Calculated properties

Compound  Space group  Case  Method  Remark  Result
amorphous multicomponent oxide with In, Ga and Zn cations in a mole ratio of 2:1:2  -  O atom (bonded to 2 In and 2 Zn; to 3 In and 1 Zn without the defect; 2.55 Å from the defect) at interstitial H (charge -1; as H on metal; nearest metals In at 1.8 Å, Zn at 1.8 Å, In at 3.0 Å, Zn at 3.1 Å and Zn at 3.2 Å)  r²SCAN  not checked against measurements; a learned potential made the glass; usually not the lowest form at this charge; without the cell's charged background, about 0.2 eV higher per unit of positive charge; with the core hole its sign may differ  O 1s binding energy shift in the initial-state approximation, relative to the O mean in the pristine film -0.01 eV; defect-induced initial-state shift in the O 1s binding energy of the same atom 0.15 eV
Pt(MeCp)Me3 adsorbed on bare amorphous InGaZnO4  -  undissociated, 0.86 molecules/nm²  r²SCAN+rVV10  one small patch, and a learned potential made the glass  E_def,surf 0.24 eV; adsorbate distortion energy 0.12 eV; interaction energy of the deformed adsorbate and surface -1.91 eV; E_ads,nl (nonlocal dispersion part of the adsorption energy) -0.53 eV
gaseous CuCl(CO)⁻  -  doublet, anion of: carbonylchlorocopper  ωB97X-D3(BJ)  -  zero-point vibrational energy (ZPVE) 0.183 eV
bare NiSi(010), in the setting Pnma, whose b is the shortest axis  -  N atom (in C3H10AlN; bonded to 3 C and Al) of reacted AlH3(NMe3) (split into C3H11AlN (on Ni and Si) and H (on Si)), coverage 0.89 per nm²  r²SCAN on r²SCAN+rVV10 geometries  the thin slab distorts; the surface is metastable, as it has a lower form; other products may be lower  Bader atomic charge q(N) in the electronic ground state -1.27 e
gas-phase dissociative ionization e⁻ + SnH2(NMe2)2 → SnH(NMe2)2 + H⁺ + 2 e⁻  -  -  ωB97M-V//ωB97X-D3(BJ)  not checked against measurements  0 K thermochemical limit for the reaction 16.44 eV
monolayer SnSe in the SnS structure  -  at -1% biaxial strain, in a form with the cell's two metals shifted opposite ways, on the polar form's lattice  r²SCAN+rVV10  not checked against measurements  energy difference ΔE relative to the polar phase 51.04 meV per 4-atom cell
HfZrO4  Cmmm  Cr on Hf's site  r²SCAN with HSE06 band edges  such peaks were too low in GaN; this method missed its lab check on levels  photoluminescence peak energy for radiative recombination of a conduction-band electron with the defect in charge state 0 2.71 eV
amorphous In-Ga-O (In:Ga = 1:5) containing one interstitial H2 molecule  -  averaged over sites lining the voids  HISS + transition-state theory with r²SCAN prefactors  a learned potential made the glass; not checked against measurements  log10 rate of the lowest-barrier H2 diffusion hop, in s⁻¹, charge state 0, T = 100 °C -1.3; log10 rate of the lowest-barrier H2 diffusion hop, in s⁻¹, charge state 0, T = 250 °C 2.6; log10 rate of the lowest-barrier H2 diffusion hop, in s⁻¹, charge state 0, T = 400 °C 4.7